MoAl5 (P6_322, #182) (+2% axial strain in the [0001] direction) was studied in vdW-DF-C09, where its electronic DOS in a window of about ±0.4 eV centered on the Fermi energy equals 0.206 states/eV per atom.
Within DFT-PBEsol, YNi4Al8 (I4/mmm, #139) is found to have an electronic DOS in a window of about ±0.4 eV centered on the Fermi energy of 0.365 states/eV per atom.
FeP (Pnma, #62) (lattice fixed to that of FeAs) was studied in DFT-r2SCAN (remark: doubtful: the average over energy may be far from the value at the Fermi level itself, and can even change the other way), where its electronic DOS in a window of about ±0.4 eV centered on the Fermi energy equals 0.291 states/eV per atom.
Ag2Au7Sn2Bi (P3m1, #156) was studied in PW91, where its electronic DOS in a window of about ±0.4 eV centered on the Fermi energy equals 0.275 states/eV per atom.
ZnBi (Pbca) (-0.8% biaxial strain in the (001) plane) was studied in DFT (LDA), where its electronic DOS in a window of about ±0.4 eV centered on the Fermi energy equals 0.133 states/eV per atom.
Within DFT-PBEsol, TaNbSi2C4 (P3m1) (P3m1 order with 10% unlike pairs) is found to have an electronic DOS in a window of about ±0.4 eV centered on the Fermi energy of 0.289 states/eV per atom and an E − E(P3m1 order, 40% unlike pairs) of -88.44 meV atom⁻¹.
WRuO4 (Pmmm) was studied in DFT-PBEsol (remark: doubtful: the average over energy may be far from the value at the Fermi level itself, and can even change the other way), where its electronic DOS in a window of about ±0.4 eV centered on the Fermi energy equals 0.502 states/eV per atom.
Within DFT-PBE, CuSe (Cmcm, #63) (uniaxial strain ∥ [001]: +2.25%, transverse dimensions constant) is found to have an electronic DOS in a window of about ±0.4 eV centered on the Fermi energy of 0.374 states/eV per atom, a ΔE vs. the undeformed cell of 3.026 meV atom⁻¹ and a uniaxial normal stress (compression negative) of 2.196 GPa.
Nb6C5N (C2/m, #12) was studied in DFT (LDA), where its electronic DOS in a window of about ±0.4 eV centered on the Fermi energy equals 0.353 states/eV per atom.
NbMo3S8 (Pmm2) (+2.4% biaxial strain in the (010) plane, other dimensions held) was studied in r2SCAN+D3(BJ), where its electronic DOS in a window of about ±0.4 eV centered on the Fermi energy equals 0.214 states/eV per atom, its ΔE vs. the undeformed cell equals 16.75 meV atom⁻¹ and its average of the two in-plane principal stresses (tension taken as positive) equals 6.169 GPa.
Within DFT-PBEsol, HfWTi2O8 (Pmmm, #47) ((001) plane strained biaxially by +0.8%) (remark: doubtful) is found to have an electronic DOS in a window of about ±0.4 eV centered on the Fermi energy of 0.421 states/eV per atom, a spin polarization near the Fermi level of 29.71 % and a highest spin moment of any atom of 0.386 μ_B.
ordered W0.75Mo0.25Se0.5Te1.5 (Pm, #6) (+1% biaxial (001) strain at constant perpendicular cell length) was studied in optB88-vdW, where its electronic DOS in a window of about ±0.4 eV centered on the Fermi energy equals 0.295 states/eV per atom.
Within vdW-DF-C09, Ge5S4Se6 (P-3m1) (+2.4% biaxial strain in the (0001) plane) is found to have an electronic DOS in a window of about ±0.4 eV centered on the Fermi energy of 0.297 states/eV per atom, a ΔE vs. the undeformed cell of 7.953 meV atom⁻¹ and an average of the two in-plane principal stresses (tension taken as positive) of 2.246 GPa.
Within DFT (LDA), WMo2VTe8 (Pm, #6) ((001) plane strained biaxially by +2.4%) is found to have an electronic DOS in a window of about ±0.4 eV centered on the Fermi energy of 0.399 states/eV per atom.
In8WSSe6 (P3m1) was studied in rev-vdW-DF2, where its electronic DOS in a window of about ±0.4 eV centered on the Fermi energy equals 0.265 states/eV per atom.
Within DFT-PBEsol, Fe4O5 (Cmcm, #63) is found to have an electronic DOS in a window of about ±0.4 eV centered on the Fermi energy of 0.777 states/eV per atom, a spin polarization near the Fermi level of -67.25 % and a highest spin moment of any atom of 3.714 μ_B.
Within WC, ordered Ta0.5Nb0.5W (P2/m, #10) is found to have an electronic DOS in a window of about ±0.4 eV centered on the Fermi energy of 0.688 states/eV per atom.
SrY (Cmmm, #65) was studied in DFT-PBEsol (remark: doubtful), where its electronic DOS in a window of about ±0.4 eV centered on the Fermi energy equals 1.667 states/eV per atom.
Within GFN1-xTB (tight binding), NbTi3O8 (P2/m, #10) (+1% biaxial (010) strain at constant perpendicular cell length) is found to have an electronic DOS in a window of about ±0.4 eV centered on the Fermi energy of 0.316 states/eV per atom, a ΔE vs. the undeformed cell of 1.370 meV atom⁻¹ and an average of the two in-plane principal stresses (tension taken as positive) of 2.422 GPa.
TaNbW2Se8 (P-6m2) was studied in DFT (LDA), where its electronic DOS in a window of about ±0.4 eV centered on the Fermi energy equals 0.374 states/eV per atom.
Within DFT-r2SCAN, AlB2N3 (P3m1, #156) (remark: doubtful: the average over energy may be far from the value at the Fermi level itself, and can even change the other way) is found to have an electronic DOS in a window of about ±0.4 eV centered on the Fermi energy of 0.186 states/eV per atom.
La3Ru8B6 (Fmmm, #69) (+5.4% shear, axes [100] and [001]) was studied in DFT-r2SCAN, where its electronic DOS in a window of about ±0.4 eV centered on the Fermi energy equals 0.631 states/eV per atom, its ΔE vs. the undeformed cell equals 9.364 meV atom⁻¹ and its shearing stress equals 4.190 GPa.
Within LAK, MoCoB (Pnma) (-0.5% biaxial strain in the (010) plane) is found to have an electronic DOS in a window of about ±0.4 eV centered on the Fermi energy of 0.460 states/eV per atom.
MoReS2Te2 (Imm2) was studied in WC, where its electronic DOS in a window of about ±0.4 eV centered on the Fermi energy equals 0.426 states/eV per atom.
Within AM05, Hf3WSi2 (C2) (on the lattice of Ta3WSi2) is found to have an electronic DOS in a window of about ±0.4 eV centered on the Fermi energy of 0.486 states/eV per atom.
Within r2SCAN+rVV10, Mo3ReS5Se3 (Pm, #6) ((001) plane strained biaxially by +1.5%) is found to have an electronic DOS in a window of about ±0.4 eV centered on the Fermi energy of 0.284 states/eV per atom.
Within DFT-r2SCAN, Ti2Nb3VN6 (Cm, #8) is found to have an electronic DOS in a window of about ±0.4 eV centered on the Fermi energy of 0.386 states/eV per atom, a spin polarization near the Fermi level of -11.77 % and a highest spin moment of any atom of 1.584 μ_B.
Within GFN1-xTB (tight binding), NbW2MoSe8 (P3m1, #156) (at 4 gigapascals) is found to have an electronic DOS in a window of about ±0.4 eV centered on the Fermi energy of 0.297 states/eV per atom.
Within DFT-r2SCAN, Nb7MoN8 (Pmm2, #25) ((010) plane strained biaxially by +1.6%) is found to have an electronic DOS in a window of about ±0.4 eV centered on the Fermi energy of 0.210 states/eV per atom, a ΔE vs. the undeformed cell of 11.94 meV atom⁻¹ and an average of the two in-plane principal stresses (tension taken as positive) of 11.20 GPa.
W2CrO9 (Cmmm, #65) was studied in DFT-PBEsol, where its electronic DOS in a window of about ±0.4 eV centered on the Fermi energy equals 0.249 states/eV per atom.
BaFe2Al9 (P6/mmm) (-1.5% biaxial strain in the (0001) plane) was studied in BLYP (remark: doubtful), where its electronic DOS in a window of about ±0.4 eV centered on the Fermi energy equals 0.527 states/eV per atom.
Within SCAN, Cu2GeSe3 (Cm) is found to have an electronic DOS in a window of about ±0.4 eV centered on the Fermi energy of 0.384 states/eV per atom.